isotropic Eliashberg theory in r2SCAN run on intermetallic Sr2Mg16In in R3m finished: isotropic Eliashberg Tc (r2SCAN, SOC-corrected where applicable) = 0.0 K
isotropic Eliashberg theory in r2SCAN run on titanium niobium carbide TiNb2C3 in C2/m finished: isotropic Eliashberg Tc (r2SCAN, SOC-corrected where applicable) = 8.1 K